{"formula": "gas-phase reaction Al(CH3CH(CH2)CH3)2Cl → Al(CH3CH(CH2)CH3)(CH3)Cl + CH3CHCH2", "xc": "r2SCAN+rVV10//PBE0-D3(BJ)", "remark": "not checked against measurements", "reaction enthalpy at 298 K [kJ/mol]": 81.7}
{"formula": "antipolar Pbca-ZrO₂ with 6.25% of the host cations replaced by titanium", "case": "clamped to the polar phase's (111) plane at +1% biaxial strain, in its own lowest orientation, one quasi-random Zr30Ti2O64 cell", "xc": "r2SCAN+rVV10", "Q_Bader(Ti), mean [e]": 2.35, "Q_Bader(Zr), mean [e]": 2.69, "Q_Bader(O), mean [e]": -1.33}
{"formula": "charge-compensated Er-doped tetragonal ZrO₂ (P42/nmc) with Er on 18.8% of cation sites and vacancies on 4.69% of O sites", "case": "stress-free, one quasi-random Zr26Er6O61 cell", "xc": "hybrid DFT (HSE06)", "remark": "not checked against measurements; the tetragonal cell is distorted, and is tetragonal only on average; nearer to cubic than to tetragonal", "mean optical dielectric constant": 4.52}
{"formula": "the product complex of the gas-phase ligand exchange InCl3 + Si2H6 → InHCl2 + SiH3SiH2Cl", "case": "singlet", "xc": "ωB97X-D3(BJ)", "entropy relative to the separated reactants at 298 K and 1 bar [J/(mol K)]": -143.6, "Hirshfeld charge of the first reactant fragment [e]": -0.06}
{"formula": "B at the Rh(111)/TiN(111) coincidence interface with N-terminated TiN", "case": "one solute atom per 1.00 nm², matched at 16:13 surface cells, rotated by 13.9°, TiN strained by -0.4% and -0.4%", "xc": "DFT (r2SCAN)", "remark": "this method missed its lab check; an idealized interface, with no sites tried inside the TiN; the host has moments that may be an artifact", "Rice-Wang change in work of separation per solute atom, solute on the TiN fracture surface (negative if embrittling) [eV]": -1.43, "solute-induced change in the work of separation per unit area, with the solute left on the TiN fracture surface [J/m2]": -0.23}
{"formula": "pair of neutral H and Os atoms in vacuum", "case": "lowest electronic state found, relative to the separate atoms", "xc": "scalar-relativistic r2SCAN", "remark": "not checked against measurements", "interaction energy ΔE_int at 0.07 Å [eV]": 8261.5, "interaction energy ΔE_int at 0.1 Å [eV]": 4704.3, "interaction energy ΔE_int at 0.125 Å [eV]": 3219.8, "interaction energy ΔE_int at 0.15 Å [eV]": 2304.2, "interaction energy ΔE_int at 0.2 Å [eV]": 1280.0, "interaction energy ΔE_int at 0.25 Å [eV]": 777.7}
{"formula": "vacuum-separated HfO₂ (101) slab containing 3 cation planes and constructed from the tetragonal structure (space group P42/nmc)", "case": "indexed on a 3.6 × 3.6 × 5.2 Å cell, with 4 × (O replaced by 2 F) on each face per 45 Å² cell", "xc": "one-shot HSE06 on r2SCAN+rVV10 orbitals and geometries", "remark": "not checked against measurements", "energy of the parent bulk crystal relative to the bulk monoclinic (P21/c) phase [meV per cation]": 155.5}
{"formula": "gas-phase dissociation ZnEtF⁻ → ZnEt + F⁻", "xc": "ωB97M-V//ωB97X-D3(BJ)", "remark": "not checked against measurements; the ion is at best metastable; a dipole-bound anion wouldn't show in this basis", "ΔE_diss(0 K) [eV]": 2.12}
{"formula": "Ir/Rh(111) (single adatom, B step, triangular microfacet)", "xc": "transition-state theory on PBEsol", "remark": "the same calculation in r2SCAN+rVV10 missed its lab check on barriers; the adatom is metastable, as it's lower once it enters or rearranges the surface", "per-path rate constant for hopping along the foot of the step at 25 °C [s⁻¹]": 0.0047, "per-path rate constant for hopping along the foot of the step at 100 °C [s⁻¹]": 3.9, "per-path rate constant for hopping along the foot of the step at 250 °C [s⁻¹]": 8000, "per-path rate constant for hopping along the foot of the step at 400 °C [s⁻¹]": 560000}
{"formula": "SiC", "sg": "F-43m", "case": "inclusion of four hexagonally stacked layers on (111), both faces together", "xc": "LDA on r2SCAN geometries", "electron potential-energy step across the fault, towards the cation face [eV]": 0.489}
{"formula": "defective WZ Ga₀.₇₅Sc₀.₂₅N ([V_cation] = 2.08% of cation sites, [V_N] = 2.08% of N sites, mutually compensating)", "case": "stress-free, one quasi-random Ga35Sc12N47 cell", "xc": "r2SCAN+rVV10", "density [g/cm³]": 5.217, "effective polar optical phonon frequency in the plane normal to c [1/cm]": 534, "effective IR-active phonon frequency for E ∥ c [1/cm]": 466}
{"formula": "P21/c monoclinic phase of ZrO₂ with Y dopants on 6.25% of cation sites and Nb co-dopants on 6.25%", "case": "clamped to the polar phase's (001) plane at +2% biaxial strain, in its own lowest orientation, one quasi-random Zr28Y2Nb2O64 cell", "xc": "r2SCAN+rVV10", "mean Z* of Y [e]": 4.00, "mean Z* of Zr [e]": 5.32, "mean Z* of Nb [e]": 6.29, "mean Z* of O [e]": -2.65}
{"formula": "Ca+Zr co-substituted rocksalt GaN (cation-site fractions: 25% Ca, 25% Zr)", "case": "stress-free, one quasi-random Ga24Ca12Zr12N48 cell", "xc": "DFT-LDA", "remark": "the same calculation in HSE06 missed its lab check", "calculated energy gap (counting any defect levels) [eV]": 1.59}
{"formula": "β-Si₃N₄", "case": "vacant N site (VN), in its lowest form at each charge", "xc": "hybrid DFT (HSE06)", "remark": "not checked against measurements", "algebraically smallest eigenvalue of P_ij, the elastic dipole tensor, in the -1 charge state with E_F at the valence-band edge (positive if the crystal expands) [eV]": -17.3, "middle eigenvalue of the elastic dipole tensor, charge state -1, E_F at the valence band maximum (positive for lattice expansion) [eV]": -6.8, "maximum eigenvalue of the elastic dipole tensor P_ij for q = -1 and E_F = E_VBM (positive = expansive) [eV]": 12.2}
{"formula": "Cu on Mo's site in amorphous MoN", "case": "mean over sites", "xc": "DFT (r2SCAN)", "remark": "not checked against measurements; a learned potential made the glass; other atoms move most in some hops; sites were chosen for an easy hop of the host's atom", "activation barrier for a jump into an adjacent vacant Mo site [eV]": 0.37}
{"formula": "Y_Ga at the 180° domain wall parallel to (101̄0) in hexagonal wurtzite GaN", "case": "the zigzag inversion boundary IDB*, charge 0, one defect per 99 Å² of wall, wall moving held flat", "xc": "PBEsol on r2SCAN+rVV10 geometries", "remark": "not checked against measurements", "ΔE‡ of the domain-wall step through the defect, easier direction [eV]": 3.191, "barrier to the wall stepping through the defect in the less favorable direction [eV]": 3.403, "highest overall energy barrier for domain-wall motion past the defect in the easier direction [eV]": 3.450, "ΔE_barrier for the DW to pass the defect, overall, harder direction [eV]": 3.469, "energy barrier for moving the defect-free domain wall over the same wall area [eV]": 3.305}
{"formula": "amorphous In-Ga-Zn oxide (In:Ga:Zn = 2:1:1)", "case": "In atom (bonded to 5 O and 1 H; to 6 O without the defect; 2.15 Å from the defect) at an O vacancy holding two H (charge +2; as one H on metal and a hydroxyl; the missing O was bonded to 1 In, 1 Ga and 1 Zn; nearest metals Ga at 1.8 Å, Zn at 2.1 Å, In at 2.1 Å, Ga at 3.0 Å and Zn at 3.6 Å)", "xc": "HSE06 on r2SCAN geometries", "remark": "such values missed their lab check, which had only other elements; a learned potential made the glass; includes a lasting rearrangement of the glass", "indium-115 quadrupolar coupling C_Q [MHz]": -269}
{"formula": "adsorbed CH on the (111) surface of molybdenum", "case": "1.2 nm² cell", "xc": "rev-vdW-DF2", "remark": "the surface itself rearranges", "WF at 13.3 per nm² [eV]": 4.21, "average Bader charge per adsorbate at a coverage of 13.3 nm⁻² [e]": -0.89}
{"formula": "gas-phase dissociative attachment (e + In(OH)₂ → OH⁻ + In(OH))", "xc": "B2GP-PLYP-D3(BJ)//ωB97X-D3(BJ)", "remark": "not checked against measurements", "0 K thermochemical threshold energy [eV]": -0.08}
{"formula": "clean Cu(111) surface", "case": "one impact of a neutral 50 eV Ar atom, incident along the normal, on a line that passes 0.71 Å from Cu at the top and 1.90 Å from Cu at the top, slab at 0 K", "xc": "PBEsol on r2SCAN geometries", "remark": "not checked against measurements; one trajectory, not a mean", "reaction energy for initial slab + free projectile → relaxed slab + outgoing species at rest [eV]": 1.72}
{"formula": "CH3NCH2 adsorbed on Si/Ti-terminated Ti5Si3(0001)", "xc": "optB88-vdW//rev-vdW-DF2", "remark": "the same calculation in rev-vdW-DF2 missed its lab check; the program warned about an electronic state", "adsorption energy (negative values indicate binding) [eV]": -2.79, "ΔE_form with CH₄, NH₃ and H₂ gases as the energy reference [eV]": 0.26}
{"formula": "scission of the Ga-N bond in [Ga(OH)₃-NH₂]⁻ (a model cluster for GaN in alkaline media) by OH⁻ in aqueous solution", "case": "3 further explicit waters, etchant at 1 mol/L, hydrolysis", "xc": "ωB97M-V/C-PCM//B3LYP-D4", "remark": "this method missed its lab check; continuum solvation is poor at so high a charge; the metal has fewer neighbors than in many solids, so may react far more easily than its film; the metal may hold too few waters; ωB97M-V's barriers on metals are below measured ones", "effective activation Gibbs energy at 25 °C (maximum rise above the lowest preceding minimum, reactants included) [kJ/mol]": 20.2, "decadic logarithm of the Eyring–Polanyi rate per bond in s⁻¹ at 25 °C with etchant at 1 mol dm⁻³": 9.3}
{"formula": "InGaZnO4", "sg": "P2/m", "case": "S on O's site, with its cations ordered, on the O site with 2 Ga + 2 Zn neighbours at a mean 2.03 Å, net spin 1 μB at charge +1 and 0 μB at charge 0, in a metastable form at charge 0", "xc": "HISS", "remark": "one charge is never the lowest (negative U); such values missed their lab check", "E_em for electron capture at q = +1 (vertical, if radiative) [eV]": 1.87, "vertical defect-to-conduction-band transition energy, initial charge 0 [eV]": 3.59, "vertical photoluminescence energy for hole capture at charge 0 [eV]": 0.45, "vertical hole photoionization energy of the defect in charge state +1 [eV]": 2.18}
{"formula": "gas-phase reaction Al(C2H5)2(hfac) → AlH(C2H5)(hfac) + C2H4", "case": "hfac: hexafluoroacetylacetonate", "xc": "ωB97M(2)//PBE0-D3(BJ)", "remark": "not checked against measurements", "reaction enthalpy at 298 K [kJ/mol]": 125.3}